Computed values

- alpha-AgGaO2, under biaxial strain of +0.75% in the (0001) plane: MVS hole mass (harmonic mean over directions) 0.977 m_e
- C6H6O4 in P2_1, at 1 GPa: optB88-vdW (remark: doubtful) hole mass (harmonic mean over directions) 3.179 m_e
- Ge6SnSe8 in R-3, +3.6% shear deformation between [1-100] and [0001]: r²SCAN+rVV10 (remark: doubtful) hole mass (harmonic mean over directions) 0.880 m_e
- CS2 in R-3m: GLLB-SC hole mass (harmonic mean over directions) 1.510 m_e
- hexagonal La2O3 in P-3m1: HSE06 (remark: doubtful) hole mass (harmonic mean over directions) 1.895 m_e
- SiSe2 in P-3m1, (0001) plane strained biaxially by +2.25%, remaining dimensions unchanged: rVV10 (remark: doubtful: the gap is so narrow that the bands may be inverted) hole mass (harmonic mean over directions) 0.848 m_e
- YAl2GaN4 in Cmmm, in the ScAl2GaN4 lattice: revTPSS (remark: doubtful) hole mass (harmonic mean over directions) 0.585 m_e
- Fr3YLu2S6 in C2/m, at 2 GPa: r²SCAN hole mass (harmonic mean over directions) 0.566 m_e
- ordered Mg0.5Hg0.5Te in Pmn2_1, uniaxial strain ε = -1.5% along [010]: vdW-DF2 hole mass (harmonic mean over directions) 0.391 m_e
- ScAgSe2 in P3m1: r²SCAN hole mass (harmonic mean over directions) 0.359 m_e, shear modulus (Hill average) 16.78 GPa, Young's modulus (Hill average) 46.25 GPa, elastic constant C11 94.07 GPa, elastic constant C12 41.23 GPa
- WSnO4 in Pnna: PBEsol hole mass (harmonic mean over directions) 1.395 m_e
- Sr2NiPtO6 in P-3m1: r²SCAN hole mass (harmonic mean over directions) 2.634 m_e
- Li4In2Al2Se3S5 in P1, under biaxial strain of -0.5% in the (100) plane: r²SCAN (remark: doubtful) hole mass (harmonic mean over directions) 0.682 m_e
- ScGa2AlN4 in Pm, at 6 GPa: r²SCAN+rVV10 (remark: doubtful) hole mass (harmonic mean over directions) 1.119 m_e
- C5H5FIN in P21/m, at 4.5 GPa: r²SCAN+D3(BJ) (remark: doubtful) hole mass (harmonic mean over directions) 1.378 m_e
- CsKLiSb in P2_1/m: AM05 (remark: doubtful) hole mass (harmonic mean over directions) 1.779 m_e
- 9R-BaSiO3: PBEsol hole mass (harmonic mean over directions) 1.826 m_e
- YF3 in Pmmn: HSE06 (remark: doubtful) hole mass (harmonic mean over directions) 1.726 m_e
- RbCdCl2Br in P4/mmm, +1% uniaxial strain along [001]: LDA hole mass (harmonic mean over directions) 0.545 m_e
- CaBi2ZrO6 in R3: PBEsol (remark: doubtful) hole mass (harmonic mean over directions) 2.790 m_e
- La6UO12 in R-3, +1.5% biaxial strain in the (0001) plane, other dimensions held: PBEsol (remark: doubtful: two programs disagree under PBEsol) hole mass (harmonic mean over directions) 3.471 m_e
- AlGaS2Se in Cm: LDA hole mass (harmonic mean over directions) 0.750 m_e
- CdCr2SnO6 in R3: WC (remark: doubtful) hole mass (harmonic mean over directions) 3.106 m_e
- CuCoRhF6 in P312: AM05+U hole mass (harmonic mean over directions) 3.508 m_e, largest spin moment on one atom 2.785 μB
- Cd3Zn5S6Te2 in P3m1: r²SCAN hole mass (harmonic mean over directions) 0.332 m_e
- ZrO2 in P42/nmc, +1.5% shear strain between [001] and [110]: r²SCAN (remark: doubtful) hole mass (harmonic mean over directions) 1.521 m_e
- LiNaBi2S4 in P2/m: PBEsol (remark: doubtful) hole mass (harmonic mean over directions) 1.202 m_e
- tetragonal WO3 in P4/nmm, +6.75% shear deformation between [100] and [001]: LDA (remark: doubtful) hole mass (harmonic mean over directions) 1.508 m_e
- LaSH in P-6m2, at 12 GPa: PBEsol hole mass (harmonic mean over directions) 0.372 m_e
- Te2SeSO8 in Cm, uniaxial strain ε = -0.8% along [100]: mBEEF hole mass (harmonic mean over directions) 3.404 m_e
- Na4LiI5 in R-3m, -1% biaxial strain in the (11-20) plane: r²SCAN hole mass (harmonic mean over directions) 0.966 m_e, energy relative to the unstrained cell 0.694 meV/atom, mean in-plane stress, positive in tension -0.359 GPa
- ordered PbS0.5Se0.5, nanosheet: PBEsol (remark: doubtful) hole mass (harmonic mean over directions) 0.155 m_e